First-principles data

| Formula | Symmetry | System | Method | Remark | Result |
|---|---|---|---|---|---|
| GeNi | - | slab model of the (100) surface, thickness ~8 Å, Si replacing the outermost Ge atoms | DFT (LDA) | doubtful | N(E) within ~0.2 eV of EF 0.585 states/eV per atom |
| Al2CoCu(110) | #123 | 10.1-Å-thick slab | DFT (LDA) | - | N(E) within ~0.2 eV of EF 0.594 states/eV per atom; largest local spin magnetic moment μ_spin 0.003 μB |
| AuZn | #194 | - | DFT (PBE) | - | N(E) within ~0.2 eV of EF 0.257 states/eV per atom; mean Fermi speed 10.75 10⁵ m/s |
| AuCuSn8 | C222 | (100) surface, 12.9 Å film | DFT (r2SCAN) | - | N(E) within ~0.2 eV of EF 0.432 states/eV per atom |
| Au3Cu | Pm-3m | (111) surface, 11.5 Å film | DFT (PBE) | doubtful: the k-mesh, or the interpolation on it, may be too coarse | N(E) within ~0.2 eV of EF 0.392 states/eV per atom |
| α-OSn | - | - | DFT (LDA) | - | N(E) within ~0.2 eV of EF 0.054 states/eV per atom |
| In2MgSb | #8 | - | PBE+D3(BJ) | - | N(E) within ~0.2 eV of EF 0.318 states/eV per atom; mean Fermi speed 8.256 10⁵ m/s |
| Al2Cu3(001) | #12 | 5.2-Å-thick slab | DFT (LDA) | - | N(E) within ~0.2 eV of EF 0.339 states/eV per atom |
| Mo2Re | #69 | - | DFT (PBEsol) | - | N(E) within ~0.2 eV of EF 0.881 states/eV per atom; mean Fermi speed 6.519 10⁵ m/s |
| PtSi2Zr(100) | #31 | 4.1-Å-thick slab | DFT (PBEsol) | - | N(E) within ~0.2 eV of EF 0.477 states/eV per atom |
| Al2CNTi4(10-10) | #164 | 10.4-Å-thick slab | DFT (PBEsol) | - | N(E) within ~0.2 eV of EF 0.715 states/eV per atom |
| B2Mn(11-20) | #191 | 6.0-Å-thick slab | DFT (PBE) | not the ground state | N(E) within ~0.2 eV of EF 0.359 states/eV per atom; near-EF spin polarization -15.62 %; largest local spin magnetic moment μ_spin 2.358 μB |